Calculated properties

r2SCAN+SOC run on intermetallic Nb2Al in Fmmm finished: DOS near E_F (about ±0.2 eV) = 0.731 states/eV per atom, Fermi velocity averaged over the Fermi surface = 4.481 10⁵ m/s
r2SCAN0 run on ordered PbSnSeTe0.5S0.5 in Cm, -0.8% strain applied along the [010] axis finished: atomic volume = 29.5 Å^3/atom